DFT results

## Mg3MoN4 [Pmn21], share: 20
PBE0 with 20% exact exchange results
band gap calculated using PBE0 with 20% Hartree–Fock exchange: 4.63 eV